Within optB88-vdW on rev-vdW-DF2 geometries, an ordered monolayer of the phosphonic acid C8H19O3P (R-PO(OH)2 → RPO3* + H2, R = octyl) on unmodified silver (111) (molecular coverage 3.47 nm⁻², 1 per periodic cell) (remark: this kind of calculation missed its lab check; such changes were mostly too negative; noisy by about 0.05 eV) is found to have a WF shift vs. uncoated substrate of 0.21 eV.